Simulation summary

compound  space group  system  theory  remark  result
rhombohedral LiNbO$_3$  R3c, rhombohedral  point defect La$_\text{Li}$  r2SCAN with HSE06 band edges  a further charge may be stable  lower end of the stable charge-state range 1 e
a-SiO$_2$ (4.1 OH/nm²)  -  reaction O-[C4H12NSi]* + WF6 → O-WF5* + [C4H12NSi]F at a full inhibitor layer of bis(dimethylamino)dimethylsilane (bound by SiMe2(NMe2)2 + H* → SiC4H12N* + C2H7N; 2.1 per nm²), 1.45 nm² cell  r2SCAN+rVV10  one patch of a glass that a learned potential made; the slab has a lower form  reacting Si-F distance at the transition state 2.06 Å; reacting W-O distance at the transition state 2.11 Å; reacting Si-O distance at the transition state 2.05 Å; reacting W-F distance at the transition state 1.99 Å
La- and Cl-doped o-ZrO$_2$ (Pca2₁), La on 3.12% of cation sites and Cl on 1.56% of anion sites  -  stress-free, one quasi-random Zr31LaO63Cl cell  hybrid DFT (HSE06)  not checked against measurements  Hill-averaged bulk modulus 192 GPa; VRH shear modulus 101 GPa
formation of SiBr$_3$⁻ and neutral SiBr$_3$ by electron attachment to gas-phase Si$_2$Br$_6$  -  parent molecule: hexabromodisilane  B2GP-PLYP-D3(BJ)//ωB97X-D3(BJ)  not checked against measurements  minimum energy thermochemically required for the reaction at 0 K 0.12 eV
gas-phase dissociation SiMe2I2⁻ → SiMeI2⁻ + CH3  -  -  ωB97M-V//ωB97X-D3(BJ)  not checked against measurements  dissociation energy at 0 K 1.86 eV
an O vacancy near the interface of amorphous HfO2 on amorphous In3GaZn2O8  -  1.7 Å into the amorphous In3GaZn2O8 from interface 1, at a site bonded to 1 Ga + 2 In + 1 Zn, Fermi level at the VBM of amorphous In3GaZn2O8, against O2 molecules  DFT (r2SCAN)  one site in one model; not checked against measurements  formation energy (q = +1) 3.56 eV; formation energy (q = 0) 4.15 eV
amorphous InZnO_x (In/Zn = 5/1)  -  In atom (bonded to 6 O at 2.07 to 2.34 Å), defect-free, quenched sample 1  HSE06 on r2SCAN geometries  such values missed their lab check, which had only other elements; a learned potential made the glass  ¹¹⁵In NMR quadrupolar coupling parameter C_Q 246 MHz
Al(111) with 0.9 F per nm² on its terrace  -  etch step *AlF2 + *F → AlF3(g) (the Al is an adatom, and takes F from the terrace), 1.10 nm² cell  r2SCAN+rVV10  not checked against measurements  ΔE to the separated products 0.76 eV; reaction energy with the products still adsorbed -0.83 eV; desorption energy of the volatile product 1.58 eV
halite-structured Al$_{0.75}$Sc$_{0.25}$N with a cation-site Ca occupancy of 6.25% and compensating nitrogen vacancies making up 2.08% of the N sublattice  -  stress-free, one quasi-random Al33Sc12Ca3N47 cell  HSE06 on r2SCAN+rVV10 geometries  the same calculation in r2SCAN+rVV10 missed its lab check  energy relative to the wurtzite phase 155.4 meV per formula unit
Si(100)-(2×1) with the dangling bond of every dimer atom saturated by one Cl  -  C atom (in C2H4O; bonded to H, O and C, and to Si of the surface) of reacted MeCHO (inserted into a surface Si-Si bond), coverage 0.85 per nm²  HSE06 ΔSCF on r2SCAN+rVV10 geometries  other products may be lower  C 1s XPS binding energy referred to the vacuum level of the surface before adsorption and calibrated to a single measured peak 291.03 eV
amorphous In-Ga-Zn-O (In:Ga:Zn = 3:1:2)  -  O atom (bonded to 4 In at 2.10 to 2.22 Å), defect-free, quenched sample 1  DFT (r2SCAN)  such values missed their lab check; a learned potential made the glass  electric quadrupole coupling constant C_Q of the O-17 nucleus -1.77 MHz; EFG asymmetry parameter η 0.38
one molybdenum atom on an unsupported, defect-free monolayer of 1T-ZrS$_2$  -  -  RPBE on r2SCAN+rVV10 geometries  the same calculation in r2SCAN+rVV10 missed its lab check; may not be converged  maximum binding energy over all sites, relative to the free atom (positive = bound) 3.62 eV; transition-state energy relative to the isolated atom, for passage through the sheet -1.26 eV